Computed values

Formula; Space group; System; Theory; Result; experiment
W2MoSi6; C222, #21; Nb_Mo, 1 in 4; PET-MAD-S 1.6 (machine-learned potential); substitution energy -0.3 eV; -
AgIn; -; (100) film, about 7 Å thick (on the ordered crystal's own axes); PBEsol; "lattice constant a 3.483 Å; lattice constant b 4.839 Å; mean distance to the nearest neighbour 2.894 Å; height between the outermost atoms 5.166 Å"; -
ZrTi3Si4; Cmc21, #36; neutral Vac_Si (site 2 of 3), 32-atom cell; r2SCAN; density of states within about 0.4 eV of the Fermi level 0.488 states/eV per atom; -
Bi2Sb2S3Te2Se; Cm; -; PBE+D3(BJ); mean electron effective mass 0.16 m_e; -
Ge3Si3N8; Pm, #6; neutral Vac_Ge (site 1 of 3), 28-atom cell; PBE; largest spin moment on one atom 0.913 μB; -
Li2SnN2; P-3m1, #164; (11-20) slab, 9.8 Å film; PBEsol; ionization energy 4.4 eV; -
W2S3Se; P-3m1, #164; -; r2SCAN+D3(BJ); "computed widest gap near the Fermi level 0.932 eV; computed gap between filled and empty levels 0.932 eV"; -
rutile TiO2; -; (001) slab, 4.5 Å film; WC; electron affinity 4.0 eV; TiO2 (rutile, P42/mnm): electron affinity 4 eV (single crystal, derived from Au barrier height, assuming effective mass 9 m0, Au Schottky barrier)